Simulation summary

When C at the symmetric tilt GB in hcp Ru with boundary plane (11-21) and tilt axis [1-100] (interstitial solute, N/A = 2.39 nm⁻²) is calculated with r²SCAN, the shortest C-Ru distance is 1.93 Å, the Bader charge of the C solute is -0.87 e and the expansion normal to the boundary, relative to the clean one is 0.13 Å.

We ran r²SCAN on an interstitial C solute at the symmetric Σ5 (210) grain boundary with tilt axis [001] in CsCl-structure RuAl (2.51 at/nm² of solute) and found that its shortest C-Ru distance is 1.92 Å, its shortest C-Al distance is 2.37 Å and its expansion normal to the boundary, relative to the clean one is 0.17 Å.